orthorhombic SrS2 (strontium disulfide) (space group Immm); r2SCAN+rVV10; Bader volume averaged over Sr sites 19.1 Å^3; Bader volume averaged over S sites 29.8 Å^3
orthorhombic intermetallic BaPd3Bi (space group Imma); r2SCAN+rVV10; colour parameter L* 76; a* -2; CIE b* 2; metric chroma C*ab 3
trigonal ordered Cs0.5Rb1.5ZnH4 (space group P-3m1); r²SCAN; magnitude of e²qQ/h at the Zn site 0.146 MHz; position of the highest-frequency peak in the zinc NQR spectrum 0.044 MHz
orthorhombic intermetallic Ba2Pd2Sn (space group Fdd2); r²SCAN; Q_LSP (−ε′/ε″) at 633 nm 0.37; solar absorptance of an opaque sample 47 %; visible transmittance T_vis at a film thickness of 10 nm 36 %; hyperbolic bandwidth 0.00 eV; average interband dielectric loss factor ε″ over the 800–2500 nm band 30
monoclinic Tl2ZrBr4Cl2 (space group C2/m); r2SCAN+rVV10 shifted to the HSE06 gap; n(0) 2.11; ion-clamped dielectric constant 4.46; n(589 nm) 2.20; zero-frequency electronic birefringence Δn(0) 0.048; optical birefringence at 589 nm 0.061; Abbe number 17
orthorhombic cesium palladium aluminum fluoride CsPdAlF6 (space group Pnma); r2SCAN shifted to the HSE06 gap; n(0) 1.52; ion-clamped dielectric constant 2.32; n(589 nm) 1.54; zero-frequency electronic birefringence Δn(0) 0.053; optical birefringence at 589 nm 0.069; Abbe number 41
monoclinic intermetallic La3Cu2Al4 (space group C2/m); r²SCAN; 11 component of the elastic stiffness tensor in Voigt notation 86.9 GPa; 12 component of the elastic stiffness tensor in Voigt notation 49.1 GPa; 13 component of the elastic stiffness tensor in Voigt notation 46.4 GPa; 22 component of the elastic stiffness tensor in Voigt notation 124 GPa; 23 component of the elastic stiffness tensor in Voigt notation 28.9 GPa; 33 component of the elastic stiffness tensor in Voigt notation 99.0 GPa
hexagonal intermetallic Ti5Ga3Al (space group P6_3/mcm); r²SCAN; log-log slope of magnetic moment versus volume 4.79; B 118 GPa